[r2SCAN with dielectric-dependent hybrid r2SCAN band edges] Si(111)/Si3N4 interface (remark: this method missed its lab check): valence-edge offset (barrier for holes) = 2.17 eV, barrier from the valence band of Si to the conduction band of Si3N4 = 2.64 eV [expt.: the interface of Si with Si3N4 (amorphous): valence band offset 1.5 eV (Si's edge is the higher, film, approximate value)]
[r2SCAN with HSE06 band edges] Pt3Hf on a SiO2 substrate (remark: a learned potential made the glass; doubtful): hole barrier height = 4.552 eV